When Li2CaSi4S4 (P-3m1, trigonal) is calculated with r2SCAN+rVV10, the formation enthalpy is -1.02 eV per atom. We ran r2SCAN meta-GGA on Si16C15N (I-43m, cubic) and found that its formation enthalpy is -0.31 eV per atom. We ran DFT (PBEsol) on Sc2O (C2/c, monoclinic) and found that its formation enthalpy is -2.06 eV per atom. When RbErSbF7 (Cmcm, orthorhombic) is calculated with r2SCAN+rVV10, the formation enthalpy is -3.40 eV per atom. We ran DFT (PBEsol) on Ta3Ge (Cmcm, orthorhombic) and found that its formation enthalpy is -0.21 eV per atom. When NaSc3S4 (R-3m, rhombohedral) is calculated with DFT (PBEsol), the formation enthalpy is -1.90 eV per atom. We ran r2SCAN meta-GGA on TiAl7 (P4/nmm, tetragonal) and found that its formation enthalpy is -0.20 eV per atom. When chalcopyrite CuBSe2 (I-42d, tetragonal) is calculated with r2SCAN+rVV10, the formation enthalpy is -0.19 eV per atom.